Calculated properties

With r2SCAN+U, we obtain for the strontium lead manganese sulfide SrPbMnS₄ (Fdd2, #43) a bulk modulus K of 36 GPa.